DFT results

According to rev-vdW-DF2, ScGe₂InTe₅ in P3m1, trigonal has a density of 5.998 g/cm³, a mean distance to the nearest neighbour of 2.915 Å, a lattice constant a of 4.211 Å, a lattice constant c of 17.00 Å and a mean distance from the In site to its 6 nearest neighbours of 3.040 Å. According to DFT (PBE), Mn₂NiGaAl₄ in Pmmm, orthorhombic has a density of 5.244 g/cm³, a mean distance to the nearest neighbour of 2.610 Å, a lattice constant a of 2.803 Å, a lattice constant b of 5.542 Å, a lattice constant c of 7.057 Å and a mean distance from the Ga site to its 12 nearest neighbours of 2.740 Å.